DFT results

[GGA-PBEsol] BeHgZnS3 [Imm2], +1.5% biaxial strain in the (100) plane: atomic volume = 19.5 Å^3/atom